Simulation summary

sphalerite (ZnS) by r²SCAN => average sound velocity vm 3.27 km s⁻¹, longitudinal sound velocity along the fastest direction 5.97 km s⁻¹, slowest speed of sound in any crystal direction 2.29 km s⁻¹, polycrystalline acoustic impedance 22.9 MRayl, κ_min (Cahill, 300 K) 0.79 W/(m K)
La2Pd2Al (space group C2/c) by r²SCAN => ρ_calc 7.40 g/cm^3, E_hull (compound itself excluded from the hull) 16 meV atom⁻¹, cohesive energy 4.76 eV/atom, electronic density of states at the Fermi level N(EF) 0.64 per eV per atom
Mn8Co intermetallic (space group I4/mmm, No. 139), (110) surface by r²SCAN => surface energy γ 1.76 J m⁻²
Li2Pr2Ge3 (lithium praseodymium germanide) (space group Cmcm, No. 63), gap: HSE06 by an index that was given by hand (remark: with an index that was given by hand) => mask ΔBF between two pitches 12.4 nm, thickness for OD 3 at 193 nm 75 nm, image contrast of the mask's dense lines 94.6 %, refractive index n of the film at 193 nm 1.08, film extinction coefficient at 193 nm 1.50
Ho6WO12 (holmium tungsten oxide) (space group R-3, No. 148), (21-31) surface by r²SCAN => surface energy γ 1.09 J m⁻²
K4BeP2 (potassium beryllium phosphide) (space group R-3m, No. 166), temperature: 300 by HSE06+D3 => HSE06 lattice thermal conductivity κ_lat in the c direction at room temperature from the phonon Boltzmann equation 1.85 W/(m K)
NaLa6OsI12 (sodium lanthanum osmium iodide) (space group R-3, No. 148), temperature: 300, mass of: Na, mass: 133.0 by Boltzmann equation in r²SCAN, with Na's mass set to 133 (remark: without scattering by spins) => phonon thermal conductivity along the b axis at room temperature from r²SCAN Boltzmann transport calculations with the mass of one atomic species modified 0.46 W/(m K), phonon thermal conductivity in the c direction at room temperature from the BTE with r2SCAN force constants and one element assigned a different mass 0.44 W/(m K)
CuMg2InSe4 (copper magnesium indium selenide) (space group I-42m, No. 121), temperature: 300 by Boltzmann equation in the hybrid HSE06 => orientationally averaged κph at room temperature from the BTE with HSE06 force constants 6.29 W/(m K), phonon thermal conductivity κph in the direction where it is lowest, from the Boltzmann equation with HSE06 at room temperature 5.72 W/(m K), max/min LTC anisotropy at room temperature (DFT-HSE06 + BTE) 1.15, HSE06-BTE average phonon linewidth normalized by frequency at room temperature 1.60 %, relative coherence contribution to the lattice thermal conductivity at room temperature (BTE, HSE06) 2.00 %
Zn3InGaO6 (zinc indium gallium oxide) (space group R3m, No. 160), (10-11) surface by r²SCAN => surface energy γ 1.12 J m⁻²
Nb2C (niobium carbide) (space group P-3m1, No. 164) by r²SCAN => bulk modulus 231 GPa
Cd2SiO5 (space group Imm2) by r²SCAN => net magnetic moment μ 0.00 μB/atom
NaAgO (sodium silver oxide) (space group I4/mmm, No. 139) by AMSET (on r²SCAN's bands) => electron mobility in the photodiode 54.8 cm²/Vs, hole drift mobility in the photodiode 2.2 cm²/Vs
Pb2P2Se6 (space group P2_1/c, No. 14) by BSE on r²SCAN => P K-edge linear dichroism 0.13 Mb, BSE depth of the lowest-energy P K-edge XAS peak below the CBM 0.2 eV
MgSn(BO3)2 (space group R-3) by strained cells' levels (r²SCAN, without spin-orbit coupling) => electron DP constant 7.2 eV
In2Sn3Bi2 intermetallic (space group Pnnm, No. 58) by r²SCAN+rVV10, from the optical spectrum => free-carrier plasma frequency ωp 5.25 eV
HoFe2Al (space group R-3m) by r²SCAN => E_f -0.22 eV/atom
PtTiO3 (platinum titanium oxide) (space group P-1, No. 2) by r²SCAN+U => bulk modulus 161 GPa
TiNb4Mo3 intermetallic (space group Pmmm, No. 47) by PBEsol => room-temperature resistivity 16.9 μΩ-cm
Ba2Ta3O9 (space group P-3m1) by r²SCAN => ρ_calc 8.16 g/cm^3, E_hull (compound itself excluded from the hull) 31 meV atom⁻¹, cohesive energy 7.04 eV/atom, electronic density of states at the Fermi level N(EF) 0.18 per eV per atom
calcite-type ScBO3 by MPB, on r²SCAN with the gap of HSE06 => smallest distance between the centers of two waveguides for 532 nm light 1206 nm
CaMg2P2 (space group P-3m1) by r²SCAN+rVV10 => V/N 21.3 Å³/atom
Cu2FeGeSe4 (space group I-42m, No. 121) by Boltzmann equation in the hybrid HSE06 => relative coherence contribution to the lattice thermal conductivity at room temperature (BTE, HSE06) 2.12 %, HSE06-BTE average phonon linewidth normalized by frequency at room temperature 2.20 %
Ca3Al2Si2 (calcium aluminum silicide) (space group Immm, No. 71) by r²SCAN => bulk modulus 53 GPa
Bi2(SO4)3 (space group C2/c) by r²SCAN => V/N 14.3 Å³/atom